* half-Heusler LiInSi, gap: G0W0, wavelength: 365, period: 100, width: 30, height: 150: Meep, on r2SCAN with the gap of G0W0 from r2SCAN polarization contrast ratio of the wire grid at a wavelength of 365 nm 51.0 dB, wire-grid pass-axis transmission (365 nm) 55 %